formula, symmetry, method, computed smallest direct gap [eV], computed band gap with SOC [eV]
Sr2YAgSe4, P2/m, HSE06 hybrid DFT, 2.08, 1.55